Simulation summary

Ta3W2N5 in P-6m2, neutral Ta vacancy (site 1 of 2), 40-atom cell, from the pure elements / PET-OMAD-S (machine-learned potential) / E_form: 1.19 eV
TiMo8 in I4/mmm, neutral Mo vacancy (next to 6 Mo and 2 Ti), 27-atom cell, Ti-rich / HSE (remark: doubtful: it includes the strain energy of another functional's geometry) / E_form: 4.11 eV
C₅GeSi₄ in C2, monoclinic, neutral C_{Si} (3-fold site), 40-atom cell, from the pure elements / PET-OMAD-S (machine-learned potential) / E_form: 2.36 eV
AlMg₆Zn in C2/m, monoclinic, neutral Znᵢ, 32-atom cell, from the pure elements / GGA-PBEsol / E_form: 0.81 eV
LaCu4In in F-43m, neutral La vacancy, 24-atom cell, from the pure elements / GGA-PBEsol / E_form: 2.29 eV
La₃Sn₃Y₂ in P6₃/mcm, hexagonal, neutral Y_{Sn}, 32-atom cell, from the pure elements / MACE-MPA-0 (machine-learned potential) / E_form: 2.68 eV
B₂FeRh₅Ti₂ in P4/mbm, tetragonal, neutral V_{Ti}, 40-atom cell, from the pure elements / r2SCAN+rVV10 (remark: doubtful: it includes the strain energy of another functional's geometry) / E_form: 2.96 eV
Mg2Pt9Ni in P4/mmm, neutral Pt-on-Mg antisite, 48-atom cell, from the pure elements / r²SCAN / E_form: 2.31 eV
Mn₄NbW in F4̄3m, cubic, neutral Nᵢ, 24-atom cell, from the pure elements / r²SCAN / E_form: -0.11 eV
Ga₇InPSb₇ in Cm, monoclinic, neutral V_{Sb} (site 3 of 7), 32-atom cell, from the pure elements / HSE (remark: doubtful: it includes the strain energy of another functional's geometry) / E_form: 3.11 eV
SnSi5N8 in Pm, neutral Si vacancy (site 2 of 5), 28-atom cell, from the pure elements / vdW-DF3-opt1 (remark: doubtful: it includes the strain energy of another functional's geometry) / E_form: 7.21 eV
C₄CuK₃N₄ in R3c, rhombohedral, neutral N_{C} (3-fold site), 24-atom cell, from the pure elements / r²SCAN / E_form: 1.17 eV
Hf₂MnPd₉ in P4/mmm, tetragonal, neutral Mn_{Hf}, 24-atom cell, from the pure elements / HSE (remark: doubtful: it includes the strain energy of another functional's geometry) / E_form: 2.40 eV
Ba₂GaGePt₆ in R3̄m, rhombohedral, neutral V_{Ba}, 30-atom cell, from the pure elements / GGA-PBEsol / E_form: 4.12 eV
La2Cu3Ge in Fmmm, neutral Ge-on-Cu antisite (site 2 of 2), 36-atom cell, from the pure elements / PET-OMat-S (machine-learned potential) / E_form: -1.08 eV
AgGa₂LiSe₄ in I4̄, tetragonal, neutral V_{Ga} (site 2 of 2), 32-atom cell, from the pure elements / r2SCAN+D3(BJ) (remark: doubtful: it includes the strain energy of another functional's geometry) / E_form: 4.67 eV
Ba₄CaO₁₂Sn₃ in Im3̄m, cubic, neutral V_{O} (next to 1 Ca and 1 Sn), 40-atom cell, from the pure elements / OFR2 (remark: doubtful: it includes the strain energy of another functional's geometry) / E_form: 0.12 eV
In₃Mg₂Ni₃ in P6₃/mcm, hexagonal, neutral Mgᵢ, 32-atom cell, from the pure elements / GGA-PBEsol / E_form: 0.03 eV
CuNiZr₄ in I422, tetragonal, neutral V_{Ni}, 24-atom cell, from the pure elements / SevenNet-l3i5 (machine-learned potential) / E_form: 1.56 eV
HfZrV4 in F-43m, neutral Hf vacancy, 24-atom cell, from the pure elements / optB88-vdW (remark: doubtful: it includes the strain energy of another functional's geometry) / E_form: 3.12 eV
Mg₅Rh₆Sn in C2/m, monoclinic, neutral Cᵢ, 36-atom cell, from the pure elements / HSE (remark: doubtful: it includes the strain energy of another functional's geometry) / E_form: 2.00 eV
Hf3Ta2NbC6 in P-1, neutral Ta vacancy, 24-atom cell, from the pure elements / SevenNet-0 (machine-learned potential) / E_form: 5.18 eV
Cd₅S₃Te₃Zn in Cm, monoclinic, neutral Te_{Cd} (site 4 of 5), 36-atom cell, from the pure elements / SCAN+rVV10 (remark: doubtful: it includes the strain energy of another functional's geometry) / E_form: 2.34 eV
Cd3Zn3S2Se4 in Pm, neutral H interstitial, 24-atom cell, from the pure elements / PBEsol+D3(BJ) (remark: doubtful: it includes the strain energy of another functional's geometry) / E_form: 1.79 eV
B₄Ir₄La in P4₂/n, tetragonal, neutral V_{B}, 36-atom cell, from the pure elements / r²SCAN / E_form: 1.42 eV
Mn3Fe3Ge2 in P-6m2, neutral B interstitial, 24-atom cell, from the pure elements / MACE-MPA-0 (machine-learned potential) / E_form: 0.22 eV
Rb4IrO4 in I4/m, neutral O vacancy, 36-atom cell, from the pure elements / r2SCAN+rVV10 (remark: not the ground state; doubtful: it includes the strain energy of another functional's geometry) / E_form: 4.13 eV
B₂Cr₂Ni in P4/mbm, tetragonal, neutral B_{Ni}, 40-atom cell, from the pure elements / r²SCAN / E_form: 1.07 eV
La12Y3In in P4/mmm, neutral La vacancy (site 1 of 5), 32-atom cell, from the pure elements / HSE (remark: doubtful: it includes the strain energy of another functional's geometry) / E_form: 1.12 eV
GaB4P4Sb in I-4, neutral Sb-on-P antisite, 30-atom cell, from the pure elements / HSE (remark: doubtful: it includes the strain energy of another functional's geometry) / E_form: 1.94 eV
AgGa₇ in Fm3̄m, cubic, neutral Ag_{Ga} (next to 2 Ag and 10 Ga), 32-atom cell, Ga-rich / r²SCAN (remark: doubtful: it includes the strain energy of another functional's geometry) / E_form: -1.11 eV
B20 SiTc, neutral V_{Si}, 32-atom cell, Tc-rich / OFR2 (remark: doubtful: it includes the strain energy of another functional's geometry) / E_form: 2.20 eV